crystal; method; remark; result
SrMg2N2(10-11)/hexagonal CdS(11-20) stack; r2SCAN+rVV10; -; "work of separation W_sep 0.65 J m-2; d_min (film–substrate) 2.18 Å; interface dipole Δ -1.63 eV"
Ti5Si3(10-10)/Ba4Sb2O(001) stack; r2SCAN+rVV10; -; "d_min (film–substrate) 2.66 Å; interface dipole Δ 1.41 eV"
R-3m PtCoO2(0001) on Pnma Sb2S3(101); r2SCAN+rVV10; -; "d_min (film–substrate) 2.24 Å; interface dipole Δ -0.65 eV"
Cmcm LaRh(010) on Pn-3m Cu2O(110); r2SCAN+rVV10; -; "d_min (film–substrate) 2.08 Å; interface dipole Δ -1.82 eV"
HfS2(0001)/SiC(111)B (F-43m) stack; r2SCAN+rVV10; -; "work of separation W_sep 0.77 J m-2; d_min (film–substrate) 2.21 Å; interface dipole Δ 0.21 eV"
Ta(110) on Y2Si2O7(110); r2SCAN+rVV10; this method failed its lab check; "work of separation W_sep 1.53 J m-2; effective work of adhesion min(W_sep, 2γ_metal) 1.53 J m-2; angle of contact 118 degrees"
TaC(100)/Ar(111) stack; r2SCAN+rVV10; this method failed a lab check: work of separation; work of separation W_sep 0.22 J m-2
Li(110) on Pb-terminated PbTiO3(100); r2SCAN+rVV10 with HSE06 band edges; -; φBn 0.46 eV
HfIr3/CdZnTe2(001) interface; DFT-r2SCAN; -; interface energy 0.89 J m-2
RuO2/diamond(001) interface; DFT-r2SCAN; -; interface energy 2.50 J m-2
CuAl2(101)/MoO3(100) stack; r2SCAN+rVV10; -; "d_min (film–substrate) 1.74 Å; interface dipole Δ -1.85 eV"
ZrC on O-terminated diamond(001); DFT-r2SCAN; -; interface energy -4.12 J m-2
Hf3Rh5/InGaP2(110) interface; r2SCAN with HSE06 band edges; this method failed its lab check; "φBn 1.05 eV; φBp 0.69 eV"
crystalline Zr3NbC4 on Al2O3, interfacial oxygen 2 nm⁻²; DFT-r2SCAN; a learned potential made the glass; "work function Φ of the detached electrode 4.451 eV; W_sep (unrelaxed) 3.124 J m-2"
Ga0.5Al0.5N/In0.0625Al0.8125Ga0.125N heterostructure (substrate: AlN(0001)); HSE06+SOC; -; "conduction-band offset (In0.0625Al0.8125Ga0.125N minus Ga0.5Al0.5N) 0.171 eV; calculated band gap Eg of Ga0.5Al0.5N 4.367 eV; calculated band gap Eg of In0.0625Al0.8125Ga0.125N 4.742 eV"
SnF4(001)/K2MgH4(001) stack; r2SCAN+rVV10; -; "work of separation W_sep 0.41 J m-2; d_min (film–substrate) 2.86 Å; interface dipole Δ 3.38 eV"